Calculated properties

trigonal Pt3S2Se4 (#156) by LDA -> calculated energy band gap 0.00 eV